First-principles data

With vdW-DF-cx, we obtain for cubic VK₂Br₆ [Fm3̄m, No. 225] (in the ferromagnetic phase) (remark: doubtful: it includes the strain energy of another functional's geometry) a ΔE_f of -1.65 eV/atom.
Calculations on hexagonal Ta₂WS₄Se₂ [P6̄m2, No. 187] ((0001)-plane biaxial strain: -4.5%, cell clamped out of plane) with r2SCAN-L yield a theoretical band gap of 0.00 eV.
Calculations on rhombohedral ZnPbTe₂ [R3̄m, No. 166] (at 0.5 gigapascals) with r²SCAN yield a lattice parameter a of 4.281 Å, a c of 21.55 Å, a crystallographic density D_x of 7.686 g cm⁻³, a nearest-neighbor distance averaged over all atoms of 2.984 Å, a shortest center-to-vertex distance in the Te coordination polyhedron of 2.906 Å and a maximum first-shell bond length around tellurium of 3.220 Å.
With HSE06+D3(BJ), we obtain for monoclinic C₇H₃F₂N [P2₁/m, No. 11] (at 2 gigapascals) a theoretical band gap of 4.18 eV.
Measurements on SrIn2O4 (tunnel structure, Pnma) find a band gap of 3.6 eV. Calculations on SrIn2O4 [Ama2] with LDA yield a theoretical band gap of 1.22 eV.
Calculations on CaNi2GeSi [P4/nmm] (on the lattice of CaPt2GeSi) with PBEsol yield a C44 of 34.72 GPa, a Poisson's ratio (Voigt–Reuss–Hill average) of 0.239, a longitudinal sound velocity v_l (polycrystalline) of 4.370 km s⁻¹, a transverse wave speed c_T in a polycrystalline solid of 2.559 km s⁻¹ and a Debye temperature from elastic constants of 323.4 K.
Calculations on orthorhombic Bi₂Hf [Pnma, No. 62] with PBEsol yield an average volume per atom of 25.8 Å3/atom.
Calculations on rhombohedral BiGaCdSe [R3m, No. 160] with PBEsol yield a DOS within ~0.2 eV of E_F of 0.037 states/eV per atom, a Voigt–Reuss–Hill shear modulus of 18.53 GPa, a VRH-averaged elastic modulus E of 48.97 GPa, a C11 of 75.06 GPa, a C12 of 33.09 GPa and a C13 of 27.51 GPa.